First-principles data

Crystal & Case & Functional & Remark & Result \\
\hline
gas-phase reaction NbHF4 → NbF3 + HF & - & r2SCAN-D4//PBE0-D3(BJ) & not checked against measurements; the saddle lies below the separated products; the products need a change of spin & ΔH‡ (298 K), one step 238.9 kJ/mol \\
the gas-phase reaction Al(iPr)3 + H2O → Al(iPr)2(OH) + C3H8 & - & PBE0-D3(BJ) & not checked against measurements; the reactants first form a complex; the barrier from the reactants' complex may be much higher & single-step enthalpy barrier at 298 K from separated reactants -29.4 kJ/mol; S(TS) − ΣS(separated reactants) at 298 K and 1 bar, one step -171 J/(mol K) \\
gas-phase reaction HF + SiH3OSiOSiH3 → SiHF(OSiH3)2 & second reactant: a molecular model of a twofold Si, which is a silylene; surface modeled: silica & PBE0-D3(BJ)//ωB97X-D3(BJ) & not checked against measurements & 298 K activation enthalpy for the singlet channel measured from the separated-reactant asymptote 51.6 kJ/mol \\
gas-phase reaction VO(OiPr)3 + HF → VOF(OiPr)2 + iPrOH & - & r2SCAN-D4//PBE0-D3(BJ) & not checked against measurements; the barrier from the reactants' complex may be much higher & single-step enthalpy barrier at 298 K from separated reactants 3.6 kJ/mol \\
gas-phase addition of N$_{2}$H$_{4}$ to MoO$_{2}$Br$_{2}$ to form MoO(NH$_{2}$NH)(OH)Br$_{2}$ & - & r2SCAN-D4//ωB97X-D3(BJ) & not checked against measurements & 298 K activation enthalpy for the singlet channel measured from the separated-reactant asymptote 38.7 kJ/mol \\
the gas-phase reaction Ga(NEt2)3 → GaH(NEt2)2 + EtN=CHMe & - & ωB97M(2)//PBE0-D3(BJ) & not checked against measurements & ΔH‡ (298 K), one step 167.5 kJ/mol \\
gas-phase reaction HMe-amd → CH3NCCH2 + CH3NH2 & HMe-amd: N,N'-dimethylacetamidine & r2SCAN+rVV10//PBE0-D3(BJ) & the same calculation in ωB97M-V missed its lab check on main-group barriers & enthalpy of activation at 298 K for a single step 297.3 kJ/mol \\
the gas-phase reaction Hf(vinyl)(OMe)3 → HfH(OMe)3 + C2H2 & - & CCSD(T)//PBE0-D3(BJ) & not checked against measurements & ΔH‡ (298 K), one step 203.9 kJ/mol \\
the gas-phase abstraction MoF6 + CH3 → MoF5 + CH3F & - & CCSD(T)//ωB97X-D3(BJ) & the same calculation in ωB97M-V missed its lab check on activation energies; its basis overbinds saddles with such heavy atoms, so the barrier is probably too low & H(TS) − H(separated reactants) at 298 K on the doublet (S = 1/2) surface 55.4 kJ/mol \\
the gas-phase reaction TiCp(NMe2)3 + H2 → TiCpH(NMe2)2 + HNMe2 & - & PBE0-D3(BJ) & not checked against measurements & single-step enthalpy barrier at 298 K from separated reactants 111.1 kJ/mol; S(TS) − ΣS(separated reactants) at 298 K and 1 bar, one step -138 J/(mol K) \\
gas-phase reaction MoO(OiPr)4 → MoO(OH)(OiPr)3 + propene & - & ωB97M-V//PBE0-D3(BJ) & not checked against measurements & ΔH‡ (298 K), one step 217.8 kJ/mol; Gibbs free energy of activation at 298 K and 1 bar (one step) 212 kJ/mol; Gibbs free energy of activation at 500 K and 1 bar (one step) 209 kJ/mol; Gibbs free energy of activation at 700 K and 1 bar (one step) 206 kJ/mol \\
gas-phase reaction Ti(OiPr)4 + H2O → Ti(OH)(OiPr)3 + iPrOH & - & ωB97M(2)//PBE0-D3(BJ) & not checked against measurements; the saddle lies below the separated products; the barrier from the reactants' complex may be much higher & single-step enthalpy barrier at 298 K from separated reactants 12.9 kJ/mol \\